## Ti2TaWAl8 (Imm2)
PBEsol results
N(E) within ~0.4 eV of E_F: 0.496 states/eV per atom

## CoNi2GeSi2 (Pmm2), at 4 GPa
PBEsol results
N(E) within ~0.4 eV of E_F: 0.341 states/eV per atom

## monoclinic hafnium titanium vanadium nitride HfTi2V3N6 (No. 12), [001] axis strained by +2%, remaining dimensions unchanged
PBEsol results
N(E) within ~0.4 eV of E_F: 0.560 states/eV per atom
strain energy: 5.993 meV per atom
uniaxial stress (tension positive): 9.921 GPa

## monoclinic TaMo3S6Se2 (No. 6), +2% isotropic strain within the (001) plane
BLYP results
N(E) within ~0.4 eV of E_F: 0.249 states/eV per atom

## orthorhombic intermetallic W6Ir5Pt (No. 25), at p = 2.5 GPa
r2SCAN results
N(E) within ~0.4 eV of E_F: 0.540 states/eV per atom

## orthorhombic copper monoxide (No. 64)
r2SCAN+rVV10 results
N(E) within ~0.4 eV of E_F: 0.659 states/eV per atom

## V4AlC3 MAX phase
rev-vdW-DF2 results
N(E) within ~0.4 eV of E_F: 0.419 states/eV per atom

## Mn15Co (Pm-3m)
PBEsol results
N(E) within ~0.4 eV of E_F: 1.691 states/eV per atom
spin polarization around the Fermi energy: 52.03 %
largest atomic spin magnetic moment: 1.686 μ_B